Simulation summary

| Compound | Space group | Case | Functional | Remark | Work function [eV] |
|---|---|---|---|---|---|
| Mo₂N₃ | Cm, #8 | (010) surface plane, 17.1 Å film | optB88-vdW | doubtful | 4.46 |
| Co2N | - | (100) film, about 8 Å thick, with Ir for the outermost Co | HSE | - | 5.16 |
| SrZn₂AlSi | I4mm, #107 | (100) surface plane, 10.6 Å film | DFT-LDA | - | 3.74 |
| YNbN2 | Pnma | (100) surface, 14.0 Å film | r²SCAN+SOC | - | 3.82 |
| ScCoP | Pnma, #62 | (010) surface plane, 9.3 Å film | DFT-LDA | - | 4.14 |
| Ti₄C₃O | R3̄m, #166 | (112̄0) surface plane, 7.6 Å film | r²SCAN | - | 3.41 |
| Ti₄NiAl₇ | Immm, #71 | (001) surface plane, 12.0 Å film | HSEsol | - | 4.30 |
| Ni₂Sn₃ | P6₃/mmc, #194 | (0001) surface plane, 6.2 Å film | HSE | doubtful | 3.74 |
| TiPt₃ | - | (100)-oriented film, about 8 Å thick, with Ir for the outermost Pt | HSE | doubtful: this k-mesh is coarse for a metal | 4.65 |
| Ra₂AuO₃ | - | (001)-oriented film, about 13 Å thick (on the ordered crystal's own axes), with Ca for the outermost Ra | GGA-PBEsol | - | 2.97 |
| CaPtZn₃ | - | (110)-oriented film, about 10 Å thick ({112} on the underlying tetragonal axes), with Li for the outermost Ca | GGA-PBEsol | - | 4.32 |
| Hf₄CN₃ | P3̄m1, #164 | (112̄0) surface plane, 7.9 Å film | GGA-PBEsol | - | 3.84 |